| Formula | Symmetry | Method | Atomic volume [Å^3/atom] |
|---|---|---|---|
| BaMgS2 | R-3m | PW91 | 25 |